DFT results

TaTi3V6W2 [R3m]; PET-OMAD-S (machine-learned potential); bulk elastic modulus: 165 GPa
LaRu2SiAs [I4mm]; DFT (PBEsol); bulk elastic modulus: 140 GPa
AgSn2Se3 [Immm]; PET-OMat-S (machine-learned potential); bulk elastic modulus: 53 GPa
CoNiAl6 [R3m]; EAM (force field); bulk elastic modulus: 70 GPa
HgZnSSe [Cm]; Stillinger-Weber (force field); bulk elastic modulus: 70 GPa
PtSCl2 [P-1]; rev-vdW-DF2; bulk elastic modulus: 21 GPa
CaRuC [P4/nmm]; HSE06 hybrid DFT (remark: doubtful); bulk elastic modulus: 64 GPa
Al5InAs6 [P31m]; PET-OMat-S (machine-learned potential); bulk elastic modulus: 65 GPa